DFT results

Within HSE06 on r²SCAN geometries, a Ga atom (neighbours O at 1.80, 1.88 and 1.89 Å; H at 1.61 Å; nearest metal Zn at 2.88 Å; 1.61 Å from the defect) at an O vacancy holding one H (charge +1; as H on metal; the missing O was bonded to 1 In and 2 Ga; nearest metals Ga at 1.8 Å, Ga at 2.0 Å, In at 2.5 Å, In at 3.2 Å and Zn at 3.2 Å) in amorphous InGaZnO₄ generated with a cooling rate of 270 K/ps (remark: such values missed their lab check; a learned potential made the glass; includes a lasting rearrangement of the glass) is found to have a C_Q(⁷¹Ga) of -6.7 MHz and a quadrupole asymmetry parameter η of 0.37.